Calculated properties

transition-state theory on RPBE//r2SCAN+rVV10 predicts that the reaction NH3(g) → NH2* + H* (dissociative adsorption; NH2 goes to the Si atom and H to the Ge atom) at neighbouring atoms of two dimers in one row (bare Si and bare Ge) on 2×1-reconstructed clean Si(001) (lateral cell area of 2.36 nm²) (remark: r2SCAN+rVV10 missed its lab check on barriers; a state with two lone dangling bonds may have a lower, spin-polarized form; the adsorbed state is at another site) has a log10 of the rate coefficient in s⁻¹ for crossing the barrier out of the adsorbed state at 400 °C of 5.0, a log10 of the rate coefficient in s⁻¹ for crossing the barrier out of the adsorbed state at 600 °C of 6.7, a log10 of the rate coefficient in s⁻¹ for crossing the barrier out of the adsorbed state at 800 °C of 7.8 and a log10 of the rate coefficient in s⁻¹ for crossing the barrier out of the adsorbed state at 1000 °C of 8.5.

transition-state theory on HSE06-D3(BJ)//r2SCAN+rVV10 with a ωB97M-V cluster correction gives the reaction SiH3* + H* → SiH2* + H2(g) (elimination from an adsorbed fragment; the group's H leaves with the other site's H) at two neighbouring atoms of a step's edge (Si-SiH3 and Si-H) on bilayer-stepped 4H-SiC(000-1), otherwise H-saturated (lateral cell area of 2.62 nm²) (remark: not checked against measurements) a log k (base 10, s⁻¹), 1100 °C of 2.4, a log k (base 10, s⁻¹), 1350 °C of 4.3 and a log k (base 10, s⁻¹), 1600 °C of 5.6.